First-principles data

crystal, symmetry, theory, remark, ΔH_f [eV per atom]
Si2MoVN4, P3m1, DFT (LDA), doubtful: it includes the strain energy of another functional's geometry, -0.85
Hg₅SSeTe₃, R3m, SevenNet-l3i5 (machine-learned potential), -, -0.15
TaVIr6Al4, I4/mmm, DFT (LDA), -, -0.87
VMnF₆, R3̄, DFT-PBEsol, not the ground state, -2.64
CaPdGa₂Pb, I4mm, DFT (LDA), -, -0.53
Mg₄Pd₂SnGe, P6̄m2, optB88-vdW, doubtful: it includes the strain energy of another functional's geometry, -0.41
HfTi₂C₂N, P3m1, vdW-DF3-opt2, -, -1.34
MgTlInCl₄, Cm, DFT (LDA), doubtful: it includes the strain energy of another functional's geometry, -1.42